First-principles data

| Formula | Space group | System | Functional | Remark | Result |
|---|---|---|---|---|---|
| monoclinic HfO2 | P21/c | N on O's site, on the O site with 3 Hf neighbours at a mean 2.08 Å, net spin 1 μB at charge +2 and 0 μB at charge +1, in a metastable form at charge +1 | r2SCAN meta-GGA | it has rearranged away from the named sites; one charge is never the lowest (negative U); from an extrapolated curve; such values missed their lab check | Franck–Condon shift d<sub>FC</sub> in charge state +2, from the geometry of charge state +1 1.56 eV; HR factor, q = +2, starting at the q = +1 geometry 62 |
| diamond cubic Si | - | Mn<sub>Si</sub>, overall spin moment 3 μB when the defect charge is 0, 4 μB when it is -1 | DD-r2SCAN | may be a broken-symmetry spin state; such values missed their lab check | Franck–Condon shift d<sub>FC</sub> in charge state 0, from the geometry of charge state -1 0.10 eV; HR factor, q = 0, starting at the q = -1 geometry 5.1; effective phonon energy ħΩ in charge state 0, along the 0/-1 configuration coordinate 19 meV; Franck–Condon shift d<sub>FC</sub> in charge state -1, from the geometry of charge state 0 0.10 eV; HR factor, q = -1, starting at the q = 0 geometry 5.2; effective phonon energy ħΩ in charge state -1, along the 0/-1 configuration coordinate 19 meV |
| beta-Si<sub>3</sub>N<sub>4</sub> | - | Ag<sub>i</sub>, overall spin moment 0 μB when the defect charge is +1, 1 μB when it is 0 | DD-r2SCAN | such values missed their lab check | Franck–Condon shift d<sub>FC</sub> in charge state +1, from the geometry of charge state 0 0.88 eV; HR factor, q = +1, starting at the q = 0 geometry 12; effective phonon energy ħΩ in charge state +1, along the +1/0 configuration coordinate 66 meV; Franck–Condon shift d<sub>FC</sub> in charge state 0, from the geometry of charge state +1 0.84 eV; HR factor, q = 0, starting at the q = +1 geometry 12; effective phonon energy ħΩ in charge state 0, along the +1/0 configuration coordinate 63 meV |
| InGaZnO<sub>4</sub> | P2/m | Ga<sub>i</sub>, ordered cations, spin moment of 1 μB in the +2 charge state and 0 μB in the +1 charge state, with the +1 state in a metastable geometry | r2SCAN meta-GGA | one charge is never the lowest (negative U); the same atoms are lower as another defect; from an extrapolated curve; such values missed their lab check | Franck–Condon shift d<sub>FC</sub> in charge state +1, from the geometry of charge state +2 0.43 eV; HR factor, q = +1, starting at the q = +2 geometry 9.7 |
| wurtzite GaN | P63mc | Rh on Ga's site, net spin 0 μB at charge +2 and 1 μB at charge +1 | HSE06 hybrid DFT | such values missed their lab check | Franck–Condon shift d<sub>FC</sub> in charge state +2, from the geometry of charge state +1 0.59 eV; HR factor, q = +2, starting at the q = +1 geometry 13; effective phonon energy ħΩ in charge state +2, along the +2/+1 configuration coordinate 40 meV; Franck–Condon shift d<sub>FC</sub> in charge state +1, from the geometry of charge state +2 0.64 eV; HR factor, q = +1, starting at the q = +2 geometry 13; effective phonon energy ħΩ in charge state +1, along the +2/+1 configuration coordinate 42 meV |